DFT results

When the ligand-exchange pathway from RuF₅ + GeH₄ to RuHF₄ + GeH₃F in the gas phase is calculated with ωB97X-D3(BJ), the Ru-F distance (reacting bond in the first reactant) is 1.83 Å, the Ru-F Mayer bond order (reacting bond in the first reactant) is 0.89, the Hirshfeld charge on the Ru in the first reactant is 1.02 e, the Ge-H distance (reacting bond in the second reactant) is 1.53 Å, the Ge-H Mayer bond order (reacting bond in the second reactant) is 0.96 and the Hirshfeld charge on the Ge in the second reactant is 0.24 e.